DFT results

TiV2O4 (C2/m, #12) was studied in r2SCAN+U, where its heat of formation equals -2.62 eV atom⁻¹.
Within r2SCAN+rVV10, K2Cu(C2O4)2·4H2O (P2_1/c, #14) is found to have a heat of formation of -1.27 eV atom⁻¹.
NbVSi4 (P2, #3) was studied in r²SCAN, where its heat of formation equals -0.47 eV atom⁻¹.
Ta3B2 (P4/mbm, #127) was studied in r²SCAN, where its heat of formation equals -0.74 eV atom⁻¹.
Within HSE06+D3, zinc-blende CdSe (F-43m) is found to have a heat of formation of -0.69 eV atom⁻¹. When CdSe (α, P63mc) is measured, the formation enthalpy is -143.8 kJ/mol (298.15 K, second law evaluation, transpiration vapour pressure).
Within r²SCAN, B2 CaCd is found to have a heat of formation of -0.37 eV atom⁻¹.
Within r2SCAN+U, SrCu3Mn4O12 (Im-3) is found to have a heat of formation of -1.71 eV atom⁻¹.
Within r²SCAN, Zr5TiN6 (C2/m, #12) is found to have a heat of formation of -1.91 eV atom⁻¹.
FePt2Be (P4/mmm, #123) was studied in r²SCAN, where its heat of formation equals -0.57 eV atom⁻¹.
NaCr2S4 (P2/m) was studied in r²SCAN, where its heat of formation equals -1.05 eV atom⁻¹.
ScZr6N8 (Fm-3m, #225) was studied in r²SCAN, where its heat of formation equals -1.90 eV atom⁻¹.
Mo13O33 (P1, #1) was studied in r2SCAN+U, where its heat of formation equals -1.92 eV atom⁻¹.
Within r²SCAN, Ta5Ge3 (I4/mcm, #140) is found to have a heat of formation of -0.40 eV atom⁻¹.
CaSbO2I (Cmcm, #63) was studied in r2SCAN+rVV10, where its heat of formation equals -2.07 eV atom⁻¹.
Within r²SCAN, Cs2VSe3 (Cmcm, #63) is found to have a heat of formation of -1.27 eV atom⁻¹.
Within r²SCAN, Mn3Pt (P63/mmc) is found to have a heat of formation of -0.46 eV atom⁻¹.
Within r²SCAN, Zr4TaN4 (I4/m, #87) is found to have a heat of formation of -1.66 eV atom⁻¹.
Within r2SCANh, Na2PdH4 (I4/mmm, #139) is found to have a heat of formation of -0.34 eV atom⁻¹.
HgMoO4 (C2/c) was studied in r²SCAN, where its heat of formation equals -1.58 eV atom⁻¹.
monazite-type LaAsO4 (P21/c) was studied in HSE06, where its heat of formation equals -2.49 eV atom⁻¹. Measurements on LaAsO4 (P21/c) find a formation enthalpy of -1556.9 kJ/mol (298 K).
GaNb2VO8 (P2_12_12, #18) was studied in r²SCAN, where its heat of formation equals -2.66 eV atom⁻¹.
Mn8Ge (I4/mmm, #139) was studied in r²SCAN, where its heat of formation equals -0.04 eV atom⁻¹.
CoSn2O5 (Cmcm, #63) was studied in r2SCAN+U, where its heat of formation equals -1.74 eV atom⁻¹.
Within r²SCAN, SrCu2CdSn (Cm, #8) (no spin) is found to have a heat of formation of -0.25 eV atom⁻¹.